With transition-state theory on HSE06-D3(BJ)//r²SCAN+rVV10, we obtain for H2 adsorbed on amorphous SiO2 slab with a surface OH density of 4.1 nm⁻² after a single ligand exchange between (NtBu)2(NMe2)2Mo and O-H* giving O-Mo(NtBu)2(NMe2)* and Me2NH (1.45 nm² surface unit cell) (remark: not checked against measurements; one patch of a glass that a learned potential made; the slab has a lower form) a log10[k_des,mol (s⁻¹)] at 150 °C of 12.5, a log10[k_des,mol (s⁻¹)] at 250 °C of 12.5, a log10[k_des,mol (s⁻¹)] at 350 °C of 12.5 and a log10[k_des,mol (s⁻¹)] at 450 °C of 12.5.